Simulation summary

amorphous Si₃N₄ with surface densities of 4.3 NH₂ and 4.3 NH per nm², reaction C6H4N3* + H* → benzotriazole at a full inhibitor layer of benzotriazole (bound by benzotriazole + NH2* → C6H4N3* + NH3; 3.4 per nm²), slab cell with a surface area of 1.16 nm² / transition-state theory on r2SCAN+rVV10 (remark: this method missed its lab check on layers' densities and losses; its edge-sharing tetrahedra may be unusually reactive; one patch of a glass that a learned potential made; the loss may only thin the layer; the products lie above the transition state; the saddle may be that of another motion; the slab has a lower form) / common logarithm of the net per-site reaction rate in s⁻¹ at 150 °C, competition from other reactions ignored -28.1 / common logarithm of the net per-site reaction rate in s⁻¹ at 250 °C, competition from other reactions ignored -19.4 / common logarithm of the net per-site reaction rate in s⁻¹ at 350 °C, competition from other reactions ignored -13.6 / common logarithm of the net per-site reaction rate in s⁻¹ at 450 °C, competition from other reactions ignored -9.5
α-cristobalite SiO2(101) with 4.9 Si-H per nm², reaction HfCl4 → HfCl3* + Cl* (opening one of the surface's Si-O bonds), 1.63 nm² cell, gas at 10 Pa / transition-state theory on ωB97M-V//r2SCAN+rVV10 (remark: r2SCAN+rVV10 missed its lab check on sticking probabilities; the product can fall back, so it assumes a further step that takes 1 s; with estimated vibrations) / common logarithm of the net per-site reaction rate in s⁻¹ at 150 °C, competition from other reactions ignored -21.2 / common logarithm of the net per-site reaction rate in s⁻¹ at 250 °C, competition from other reactions ignored -19.8 / common logarithm of the net per-site reaction rate in s⁻¹ at 350 °C, competition from other reactions ignored -18.8 / common logarithm of the net per-site reaction rate in s⁻¹ at 450 °C, competition from other reactions ignored -18.1
amorphous Al₂O₃ with 7.2×10¹⁴ OH/cm², reaction [CH3O3S]* + MoO2Cl2 → Cl* + [CH3O3S]MoO2Cl at a full inhibitor layer of methanesulfonic acid (bound by MeSO3H + OH* → CH3SO3* + H2O; 3.6 per nm²), 10 Pa gas pressure, 1.11 nm² cell / transition-state theory on HSE06-D3(BJ)//r2SCAN+rVV10 (remark: not checked against measurements; from a constrained structure, not a true saddle; one patch of a glass that a learned potential made; the slab has a lower form; the true top may be higher; with estimated vibrations) / common logarithm of the net per-site reaction rate in s⁻¹ at 250 °C, competition from other reactions ignored -5.1 / common logarithm of the net per-site reaction rate in s⁻¹ at 400 °C, competition from other reactions ignored -2.9 / common logarithm of the net per-site reaction rate in s⁻¹ at 550 °C, competition from other reactions ignored -2.0